InGaZnO4 (amorphous, low density, 4.75 g/cm³), O atom (neighbours Zn at 1.97 Å (which has 3 O), Zn at 2.11 Å (3 O), In at 2.15 Å (5 O), In at 2.16 Å (5 O); 2.72 Å from the defect) at an O vacancy holding one H (charge +1; as H on metal; the missing O was bonded to 1 In and 3 Zn; nearest metals Zn at 1.9 Å, In at 1.9 Å, Zn at 2.0 Å, Zn at 3.1 Å and Zn at 3.2 Å) by LAK ΔSCF on r2SCAN geometries (remark: not checked against measurements; a learned potential made the glass; without the cell's charged background, about 0.2 eV higher per unit of positive charge) => core-level O 1s binding-energy shift (relative to its element's mean in the defect-free film) 0.04 eV